Calculated properties

According to RPBE at r2SCAN's lattice, Si$_\text{Al}$-S$_\text{N}$ in wurtzite aluminium nitride (q = +1, point group Cs) has a mean distance from Si to 3 N neighbours (for the defect's Si) of 1.783 Å.